| crystal | symmetry | system | method | remark | result |
|---|---|---|---|---|---|
| CdPt₅ | P4/mmm, tetragonal | - | DFT-PBEsol | without LO-TO splitting | highest optical phonon frequency at Γ 188 cm-1 |
| MoV | P4/nmm, tetragonal | 2/2 superlattice | DFT-r2SCAN | - | phonon-induced electrical resistivity parallel to the basal plane at 300 K 6.827 μΩ cm; ρc (phonon-limited, 300 K) 7.401 μΩ cm; electron-phonon coupling strength λ 0.336; average distance an electron travels between collisions at 300 K 9.793 nm |
| B₇NP₆ | I4̄m2, tetragonal | uniaxial strain ε = -1.2% along [001] | B3PW91 | - | calculated E_gap 1.76 eV |
| Ti₃ZrHf₂N₆ | C2/m, monoclinic | under 12 GPa | DFT-PBEsol | - | D(E) averaged from about 0.4 eV below to about 0.4 eV above EF 0.360 states/eV per atom |